Calculated properties

tungsten titanium oxide (WTiO<sub>4</sub>) (Cmmm, orthorhombic) was studied in MACE-MPA-0 (machine-learned potential) (remark: doubtful: it relaxed to a cell whose proportions differ from the given one's by over 8%), where its bulk modulus B equals 190 GPa.
CSi<sub>7</sub> (I-42m, tetragonal) was studied in DFT (PBEsol), where its bulk modulus B equals 114 GPa.
Within PET-MAD-S 1.6 (machine-learned potential), LiAg<sub>2</sub>Ga intermetallic (Fm-3m, cubic) is found to have a bulk modulus B of 74 GPa.
Within SevenNet-l3i5 (machine-learned potential), LuAl2GaO6 (R3) is found to have a bulk modulus B of 184 GPa.
Within SevenNet-0 (machine-learned potential), cadmium mercury sulfide (CdHg<sub>5</sub>S<sub>6</sub>) (P1, triclinic) is found to have a bulk modulus B of 15 GPa.
In experiments on BN (R3m), the bulk modulus is 33.4 GPa (rhombohedral, energy-dispersive XRD). Within r2SCAN+rVV10, r-BN (R3m) is found to have a bulk modulus B of 146 GPa.
Within DFT (PBEsol), ordered Hf<sub>0.5</sub>Ti<sub>0.5</sub>C (P4/mmm, tetragonal) is found to have a bulk modulus B of 255 GPa.
Sn<sub>4</sub>Ge<sub>2</sub>Se<sub>3</sub>Te<sub>3</sub> (P2/m, monoclinic) was studied in DFT (LDA), where its bulk modulus B equals 56 GPa.
Within SevenNet-l3i5 (machine-learned potential), TiMo intermetallic (Pm-3m, cubic) is found to have a bulk modulus B of 211 GPa.
Within DFT (PBEsol), ThCu2Ge2 (P4/nmm) is found to have a bulk modulus B of 129 GPa.
Within SevenNet-0 (machine-learned potential), Fe3Co7 (Amm2) is found to have a bulk modulus B of 129 GPa.
indium aluminum antimonide (In<sub>2</sub>AlSb<sub>3</sub>) (P3m1, trigonal) was studied in DFT (PBE), where its bulk modulus B equals 40 GPa.